Calculated properties

| Crystal | Symmetry | Case | Method | Remark | Result |
|---|---|---|---|---|---|
| SrCoAsO6 | P312 | - | DFT (r2SCAN) | - | largest local spin magnetic moment μ_spin 1.337 μ_B |
| Ta2W4CN5 | P3m1 | Ti substitutional on W (site 1 of 4), 25% Ti doping | DFT (LDA) | - | density of states N(E) averaged over approximately EF ± 0.4 eV 0.340 states/eV per atom |
| Ca2SiO4(001) surface | C2/c | film 11.9 angstroms in thickness | r²SCAN+rVV10 | - | calculated electronic band gap 4.5 eV |
| RhCo(110) surface | I41/amd | film 10.2 angstroms in thickness | hybrid DFT (HSE06) | doubtful: it includes the strain energy of another functional's geometry | surface energy 1.9 J/m² |
| ordered In0.75Al0.25P(11-20) surface | R-3m | film 5.7 angstroms in thickness | DFT-PBEsol | - | surface energy 0.9 J/m² |
| YScTe | P4/nmm | neutral Sc vacancy defect, 24-site supercell | DFT (r2SCAN) | - | mean radial shift ⟨Δr⟩ of the defect's first neighbours (negative if inward) -0.125 Å; maximum atomic displacement in the host lattice 0.315 Å |
| ordered Cd0.4Hg0.6S0.4Te0.6(11-20) surface | R3m | film 4.4 angstroms in thickness | DFT-PBEsol | - | valence band maximum below the vacuum level 5.3 eV |
| Ti2Pd2Ag(100) surface | P4/mbm | film 14.8 angstroms in thickness | HISS | - | density of states N(E) averaged over approximately EF ± 0.2 eV 0.563 states/eV per atom |
| NbW2MoS8 | Pm | sheet, thickness of 2 layers | DFT (LDA) | - | density of states N(E) averaged over approximately EF ± 0.2 eV 0.293 states/eV per atom |
| PtPdCu6 | P4/mmm | Mn substituting for Pd, 1 in 4 | DFT (r2SCAN) | - | energy of substitution 0.2 eV |
| ErIr2Si2 | I4/mmm | Rh substituting for Ir, 10% Rh | DFT-PBEsol | - | a 4.036 Å; cell length c 9.905 Å; average distance from the dopant site to its 4 nearest neighbors 2.378 Å; per-atom volume change ΔV/V0 -0.120 % |
| Na2AgI2Cl | Immm | - | DFT (r2SCAN) | - | cell volume per atom 29 Å3/atom |
| Pb2CdSe3 | P-3m1 | (10-10) surface, 3.6 Å film | HSE12 | - | calculated Eg (direct) 1.629 eV |
| Ti3Sn | Pm-3m | Sc substitutional on Ti, 1/24 substitution | BEEF-vdW | - | density of states N(E) averaged over approximately EF ± 0.4 eV 1.510 states/eV per atom |
| WMo2Se4Te2 | Cm | sheet, thickness of 2 layers | N12-SX | doubtful | CBM depth below vacuum 4.3 eV |
| Ti2Mo2Ru(110) surface | I4/mmm | film 4.4 angstroms in thickness | r²SCAN+D3(BJ)-ATM | - | density of states N(E) averaged over approximately EF ± 0.2 eV 1.131 states/eV per atom |
| La2IrAg | R-3m | - | vdW-DF-cx | - | mean carrier speed at the Fermi energy 4.216 10⁵ m/s |
| Y3Co2Al9 | Immm | neutral Al vacancy defect (10-fold site), 28-site supercell | rev-vdW-DF2 | - | density of states N(E) averaged over approximately EF ± 0.4 eV 0.510 states/eV per atom |
| MnFe3Co3 | R3m | (11-20) surface, 6.1 Å film | DFT-PBEsol | doubtful | work function 4.3 eV |
| SrPdAuSi2(100) surface | I-4m2 | film 6.5 angstroms in thickness | hybrid DFT (HSE06) | - | calculated electronic band gap 0.0 eV |
| Sc2NiAg | P4/mmm | (110) surface, 4.5 Å film | hybrid DFT (HSE06) | doubtful: it includes the strain energy of another functional's geometry | surface energy 1.2 J/m² |
| CoGa2Al6 | P-62m | - | DFT-PBEsol | - | bulk modulus B 89 GPa |
| β-Co2As2O7(110) surface | C2/m | film 14.9 angstroms in thickness | HISS | - | calculated electronic band gap 5.0 eV |
| MgHg2Te3 | Cc | - | MS-B86bl | - | electron band mass 0.05 m0 |
| TaV3Ga2C2(11-20) surface | P3m1 | film 5.9 angstroms in thickness | hybrid DFT (HSE06) | doubtful: it includes the strain energy of another functional's geometry | surface energy 2.8 J/m² |
| Al3GaSb2As2 | Cmm2 | - | DFT (r2SCAN) | - | calculated electronic band gap 0.8 eV |
| Y2Pd6B | R-3m | (0001) surface, 9.3 Å film | r²SCAN+SOC | - | work function 4.4 eV |
| SrPtO3(11-20) surface | R-3 | film 5.5 angstroms in thickness | hybrid DFT (HSE06) | - | valence band maximum below the vacuum level 5.2 eV |
| TaAs2(010) surface | C2/m | film 10.1 angstroms in thickness | hybrid DFT (HSE06) | doubtful | work function 4.6 eV |
| ordered In0.5Al0.25Ga0.25Se | P1 | - | DFT (LDA) | doubtful: it includes the strain energy of another functional's geometry | E_f -0.5 eV atom⁻¹ |
| ScSb5Se3Te6 | P1 | neutral Te vacancy (site 1 of 6), 30-atom cell, from the pure elements | HSE06+D3(BJ) | doubtful: it includes the strain energy of another functional's geometry | formation energy E_f 2.2 eV |
| Fe3CoPt2Ni6 | Pm | - | r²SCAN+rVV10 | - | density of states N(E) averaged over approximately EF ± 0.4 eV 0.791 states/eV per atom; spin polarization around the Fermi energy -60.36 %; largest local spin magnetic moment μ_spin 3.138 μ_B |